free-standing (101) slab of monoclinic (P21/c) ZrO2 with 12 cation layers, clean surface by r2SCAN+rVV10 (remark: not checked against measurements) => average bond length of 2-fold coordinated surface O 2.00 Å, avg. Bader charge of surface O (CN = 2) -1.27 e, average bond length of 3-fold coordinated surface O 2.14 Å, avg. Bader charge of surface O (CN = 3) -1.32 e